Al3Ga5N7P (P3m1)
functional: r2SCAN+D4
calculated E_LUMO − E_HOMO: 0.000 eV

In4Ga3Sb7 (R3), Te substituting for Sb (site 2 of 3), 1 in 14
functional: r²SCAN
calculated E_LUMO − E_HOMO: 0.000 eV

Ga6PSb5 (P3m1), neutral Ga vacancy (site 6 of 6), 36-atom cell
functional: PBEsol
calculated E_LUMO − E_HOMO: 0.000 eV

stannite-type ZnCu2GeTe4
functional: HISS
calculated E_LUMO − E_HOMO: 0.822 eV

Ag3SbS2Se2 (C2), As substituting for S, 1 in 8
functional: HSE06
calculated E_LUMO − E_HOMO: 0.000 eV

PdBaI4O12 (P1), substitutional F on the O site (site 4 of 12), 4.17% F
functional: r²SCAN
calculated E_LUMO − E_HOMO: 0.861 eV

CdSr2AsSb (Cmc21), substitutional Sn on the Sb site, 1 in 6
functional: optB88-vdW
calculated E_LUMO − E_HOMO: 0.000 eV

zinc-blende InN, substitutional Ag on the In site, 1 in 16
functional: PBEsol0
remark: doubtful: a hybrid seldom loses a moment, so this one has probably kept a false state from its start
calculated E_LUMO − E_HOMO: 0.000 eV
net spin magnetic moment per cell: 0.000 μ_B
maximum local spin moment: 0.000 μ_B